Computed values

Formula & Symmetry & Case & Theory & Remark & Result \\
\hline
Pu2C3-type Y2C3 & - & -1% strain applied along the [110] axis & r2SCAN meta-GGA & doubtful: the cells may differ in a second way, such as a distortion that only some of them made, so their differences needn't come from the stated change & shortest distance from Y to its first shell of neighbours 2.469 Å \\
InScY2Na4S8 & C2/m & - & r2SCAN meta-GGA & - & shortest distance from Y to its first shell of neighbours 2.720 Å; longest distance from Y to its first shell of neighbours 2.733 Å \\
ScYSe2O6F2 & Pm & - & r2SCAN meta-GGA & - & shortest distance from Y to its first shell of neighbours 2.130 Å; longest distance from Y to its first shell of neighbours 2.355 Å \\